Computed values

compound, case, functional, remark, Gibbs free energy barrier at 25 °C (largest rise from the reactants or any preceding minimum) [kJ mol⁻¹], decadic logarithm of the Eyring–Polanyi rate per bond in s⁻¹ at 25 °C with the pre-formed etchant complex at 1 mol dm⁻³
Si–O bond-breaking reaction of the SiO2 model cluster Si(OSiH3)F2-OSiH3 with HF and H3PO4 in water, "3 further explicit waters, etchant at 1 mol/L, its parts already together, associative path", ωB97M-V/C-PCM//B3LYP-D4, this method missed its lab check, 67.4, 1.0